{"compound": "tetragonal InScYN3", "space_group": "P4/nmm", "system": "(001) surface, 13.9 Å thin film", "method": "DFT (r2SCAN)", "ionization potential [eV]": 3.19}
{"compound": "monoclinic RhFeS4", "space_group": "P21/c", "system": "neutral v_S (next to 2 Fe, 1 Rh and 1 S), supercell of 24 atoms", "method": "hybrid DFT (HSE06)", "DOS within ~0.4 eV of E_F [states/eV per atom]": 0.296}
{"compound": "V9Te5Se3", "space_group": "P1", "method": "BEEF-vdW", "remark": "doubtful: the cells may differ in a second way, such as a distortion that only some of them made, so their differences needn't come from the stated change", "DOS within ~0.4 eV of E_F [states/eV per atom]": 0.701}
{"compound": "tetragonal Pt3NiTa8", "space_group": "P422", "method": "DFT (PBEsol)", "formation enthalpy [eV/atom]": -0.39}
{"compound": "tetragonal AgZr2Hf", "space_group": "P4/mmm", "system": "(110) surface, 4.4 Å thin film", "method": "HSE12s", "computed VBM–CBM gap [eV]": 0.00}
{"compound": "monoclinic SbSeO", "space_group": "C2", "system": "nanosheet, 1 monolayer", "method": "HSE06+D3(BJ)", "remark": "doubtful: it includes the strain energy of another functional's geometry", "formation enthalpy [eV/atom]": -0.52}
{"compound": "tetragonal MgSrBa2", "space_group": "P4/mmm", "system": "Ca_Mg, substituted fraction x = 1/8", "method": "r²SCAN+SOC", "remark": "doubtful: it includes the strain energy of another functional's geometry", "substitution energy E_sub [eV]": 0.32}
{"compound": "BaSr3Zn2", "space_group": "C2/m", "method": "r²SCAN+D3(BJ)-ATM", "DOS within ~0.4 eV of E_F [states/eV per atom]": 1.131}
{"compound": "Pd2InO4", "space_group": "I41/a", "method": "DFT (PBEsol)", "DOS within ~0.4 eV of E_F [states/eV per atom]": 0.357}
{"compound": "cubic CdLiRb2F6", "space_group": "Fm-3m", "method": "DFT (r2SCAN)", "cell volume per atom [Å^3/atom]": 14.8}
{"compound": "tetragonal Ta2SrO6", "space_group": "P4/mmm", "system": "Nb_Ta, substituted fraction x = 1/8", "method": "DFT (r2SCAN)", "lattice parameter a [angstrom]": 3.932, "length of lattice vector c [angstrom]": 7.974, "⟨d⟩ from the doped site to its 6 NNs [angstrom]": 1.989, "relative change in mean atomic volume [%]": 0.059}
{"compound": "tetragonal Co2VMg", "space_group": "P4/mmm", "system": "(110) surface, 8.1 Å thin film", "method": "r²SCAN+rVV10", "remark": "doubtful", "workfunction [eV]": 4.49}